DFT results

* otherwise clean Si(001)-2×1, reaction SiH2CH3* → SiH2* + CH3* (decomposition of an adsorbed fragment; the group's CH3 moves to a surface Si atom that is bonded to its site, and its Si atom bonds to a surface Si atom that is bonded to its site) at neighbouring atoms of two dimers in one row (Si-SiH2CH3 and Si-H), 2.36 nm² cell: transition-state theory on rev-vdW-DF2//r2SCAN+rVV10 (remark: r2SCAN+rVV10 missed its lab check on barriers; a bare dimer is flat rather than buckled in some state) base-10 logarithm of the barrier-crossing rate constant in s⁻¹ at 400 °C 4.5, base-10 logarithm of the barrier-crossing rate constant in s⁻¹ at 600 °C 6.1, base-10 logarithm of the barrier-crossing rate constant in s⁻¹ at 800 °C 7.2, base-10 logarithm of the barrier-crossing rate constant in s⁻¹ at 1000 °C 7.9
* otherwise H-terminated Si(110), reaction SiH4(g) → SiH3* + H* (dissociative adsorption) at two bonded surface atoms (bare Ge and bare Ge), cell cross-section 1.25 nm² parallel to the surface: transition-state theory on HSE06-D3(BJ)//r2SCAN+rVV10 with a CCSD(T) cluster correction (remark: r2SCAN+rVV10 missed its lab check on barriers) log10 of the surface reaction rate constant in s⁻¹, starting from the adsorbed state, at 800 °C 7.9
* alpha-cristobalite SiO2 (101) surface, single silanol coverage 4.9 /nm², reaction O-Hf(OiPr)3* + H2O → O-Hf(OH)(OiPr)2* + iPrOH (co-reactant's ligand exchange; following O-H* + Hf(OiPr)4 → O-Hf(OiPr)3* + iPrOH; the grafted Hf is bonded to one O and one OH of the surface), cell cross-section 1.63 nm² parallel to the surface: transition-state theory on r2SCAN+rVV10 (remark: this method missed its lab check on barriers; the products lie above the transition state; the reference surface relaxed to a lower form) log10 of the surface reaction rate constant in s⁻¹, starting from the adsorbed state, at 100 °C 8.0, log10 of the surface reaction rate constant in s⁻¹, starting from the adsorbed state, at 200 °C 9.0, log10 of the surface reaction rate constant in s⁻¹, starting from the adsorbed state, at 300 °C 9.6, log10 of the surface reaction rate constant in s⁻¹, starting from the adsorbed state, at 400 °C 10.1